| formula | space group | functional | result |
|---|---|---|---|
| Ba3InRuIrO9 | P63mc | DFT-r2SCAN | EFG tensor eigenvalue Vzz for Ir 38.7 ×10²¹ V/m²; EFG asymmetry parameter η at the Ir site 0.07; Ir quadrupolar coupling constant CQ (absolute value) 764 MHz; highest nuclear quadrupole resonance frequency of iridium 382 MHz |
| Pt1 Sb1 Sn6 | C2/m, #12 | DFT-r2SCAN | EFG tensor eigenvalue Vzz for Pt 4.60 ×10²¹ V/m²; EFG asymmetry parameter η at the Pt site 0.91 |
| Co1 Cr4 Ir3 | I4/mmm, #139 | DFT-r2SCAN | EFG tensor eigenvalue Vzz for Cr -0.94 ×10²¹ V/m²; EFG asymmetry parameter η at the Co site 0.38 |
| Ga4 Ni1 Pt1 Y2 | Amm2, #38 | DFT-r2SCAN | EFG tensor eigenvalue Vzz for Pt 12.9 ×10²¹ V/m²; EFG asymmetry parameter η at the Pt site 0.21 |
| L12 PdAu3 | Pm-3m | DFT-r2SCAN | EFG tensor eigenvalue Vzz for Au 3.10 ×10²¹ V/m²; EFG asymmetry parameter η at the Au site 0.00; Au quadrupolar coupling constant CQ (absolute value) 41.1 MHz; highest nuclear quadrupole resonance frequency of gold 20.5 MHz |
| SrAuScTe3 | Pnma | r2SCAN+rVV10 | EFG tensor eigenvalue Vzz for Au 5.00 ×10²¹ V/m²; EFG asymmetry parameter η at the Au site 0.12 |
| Ba1 Hg1 Se4 Sn1 | Ama2, #40 | r2SCAN+rVV10 | EFG tensor eigenvalue Vzz for Hg -24.5 ×10²¹ V/m²; EFG asymmetry parameter η at the Hg site 0.91 |
| SrNi2Ir3 | P6/mmm | DFT-r2SCAN | EFG tensor eigenvalue Vzz for Ir -18.4 ×10²¹ V/m²; EFG asymmetry parameter η at the Ir site 0.13; Ir quadrupolar coupling constant CQ (absolute value) 362 MHz; highest nuclear quadrupole resonance frequency of iridium 182 MHz |
| Co1 Ir2 Ni1 | C2/m, #12 | DFT-r2SCAN | EFG tensor eigenvalue Vzz for Ir 4.22 ×10²¹ V/m²; EFG asymmetry parameter η at the Ir site 0.29; Ir quadrupolar coupling constant CQ (absolute value) 83.3 MHz; highest nuclear quadrupole resonance frequency of iridium 42.3 MHz |
| Au1 Pd1 Pt2 | R-3m, #166 | DFT-r2SCAN | EFG tensor eigenvalue Vzz for Au -0.15 ×10²¹ V/m²; EFG asymmetry parameter η at the Au site 0.00; Au quadrupolar coupling constant CQ (absolute value) 1.96 MHz; highest nuclear quadrupole resonance frequency of gold 0.978 MHz |
| Cs1 Os1 P2 Rh1 | I-4m2, #119 | DFT-r2SCAN | EFG tensor eigenvalue Vzz for Os 17.5 ×10²¹ V/m²; EFG asymmetry parameter η at the Os site 0.00 |
| Hg1 In4 Te3 | Pmn21, #31 | r2SCAN+rVV10 | EFG tensor eigenvalue Vzz for Hg 5.67 ×10²¹ V/m²; EFG asymmetry parameter η at the Hg site 0.11; Hg quadrupolar coupling constant CQ (absolute value) 53.1 MHz; highest nuclear quadrupole resonance frequency of mercury 26.6 MHz |
| ScAu2 | I4/mmm | DFT-r2SCAN | EFG tensor eigenvalue Vzz for Au -16.4 ×10²¹ V/m²; EFG asymmetry parameter η at the Au site 0.00 |
| Bi1 Ir1 Ni1 O6 | P42nm, #102 | r2SCAN+U | EFG tensor eigenvalue Vzz for Ir 19.5 ×10²¹ V/m²; EFG asymmetry parameter η at the Ir site 0.22; Ir quadrupolar coupling constant CQ (absolute value) 385 MHz; highest nuclear quadrupole resonance frequency of iridium 194 MHz |
| Ba3Ir4Ge4 | I-43m | DFT-r2SCAN | EFG tensor eigenvalue Vzz for Ir -2.66 ×10²¹ V/m²; EFG asymmetry parameter η at the Ir site 0.00 |
| In1 Ir2 Ta1 | P4/mmm, #123 | DFT-r2SCAN | EFG tensor eigenvalue Vzz for Ir 9.91 ×10²¹ V/m²; EFG asymmetry parameter η at the Ir site 0.00; Ir quadrupolar coupling constant CQ (absolute value) 196 MHz; highest nuclear quadrupole resonance frequency of iridium 97.8 MHz; EFG tensor eigenvalue Vzz for Ta 2.42 ×10²¹ V/m² |
| Ir5 La12 Pt2 | C2/m, #12 | DFT-r2SCAN | EFG tensor eigenvalue Vzz for Pt 8.02 ×10²¹ V/m²; EFG asymmetry parameter η at the Pt site 0.92 |
| Au2 Cu4 Pd3 | C2/m, #12 | DFT-r2SCAN | EFG tensor eigenvalue Vzz for Au 8.93 ×10²¹ V/m²; EFG asymmetry parameter η at the Au site 0.15; Au quadrupolar coupling constant CQ (absolute value) 118 MHz; highest nuclear quadrupole resonance frequency of gold 59.3 MHz |
| Pd1 Pt1 Sn2 Sr1 | P4/nmm, #129 | DFT-r2SCAN | EFG tensor eigenvalue Vzz for Pt 6.15 ×10²¹ V/m²; EFG asymmetry parameter η at the Pt site 0.00 |
| Ir1 La1 Pt1 | P-6m2, #187 | DFT-r2SCAN | EFG tensor eigenvalue Vzz for Ir 8.85 ×10²¹ V/m²; EFG asymmetry parameter η at the Ir site 0.00 |
| B2 Ir2 La3 N3 | I4/mmm, #139 | DFT-r2SCAN | EFG tensor eigenvalue Vzz for Ir 53.2 ×10²¹ V/m²; EFG asymmetry parameter η at the Ir site 0.00; Ir quadrupolar coupling constant CQ (absolute value) 1051 MHz; highest nuclear quadrupole resonance frequency of iridium 525 MHz; EFG tensor eigenvalue Vzz for B -1.20 ×10²¹ V/m² |
| Ir2 La3 Si4 | C2/m, #12 | DFT-r2SCAN | EFG tensor eigenvalue Vzz for Ir 29.5 ×10²¹ V/m²; EFG asymmetry parameter η at the Ir site 0.77; Ir quadrupolar coupling constant CQ (absolute value) 581 MHz; highest nuclear quadrupole resonance frequency of iridium 318 MHz |
| RbAuTe | P63/mmc | r2SCAN+rVV10 | EFG tensor eigenvalue Vzz for Au 40.1 ×10²¹ V/m²; EFG asymmetry parameter η at the Au site 0.00 |
| ordered Hg0.5Cd0.5Te | Pnma, #62 | r2SCAN+rVV10 | EFG tensor eigenvalue Vzz for Hg 47.0 ×10²¹ V/m²; EFG asymmetry parameter η at the Hg site 0.01; Hg quadrupolar coupling constant CQ (absolute value) 439 MHz; highest nuclear quadrupole resonance frequency of mercury 220 MHz |